DFT results

Task: estimate the PET-MAD-S 1.6 (machine-learned potential) result for MgZn4Se4Te in Imm2, no. 44.
Answer: volume per atom 25 Å3/atom

Task: estimate the HSE06+D3(BJ) result for Zr2SSeTe2 in P3m1.
Answer: volume per atom 25 Å3/atom

Task: estimate the BEEF-vdW result for GaAl3N3P in Amm2, no. 38.
Answer: volume per atom 13 Å3/atom

Task: estimate the LAK result for AlSiO3 in P-31m.
Answer: volume per atom 11 Å3/atom